First-principles data

When Na3PO2S2 in Cm is calculated with r2SCAN+rVV10, the density is 2.27 g/cm³ and the energy above competing phases is 38 meV/atom.
When tetragonal Ir₃Pd₃Pt₄H₂ in P4̄m2 is calculated with r2SCAN, the density is 17.95 g/cm³, the energy above competing phases is 21 meV/atom, the cohesive energy is 5.11 eV/atom and the states at Fermi level is 0.90 per eV per atom.